First-principles data

Ti3C2Ge MAX phase, (0001) biaxial strain, ε = -1.6% | DFT (PBEsol) | average volume per atom 11.8 A^3/atom
trigonal TiSn3S4Se4 in P3m1, no. 156 | PBE+D3(BJ) | average volume per atom 23.2 A^3/atom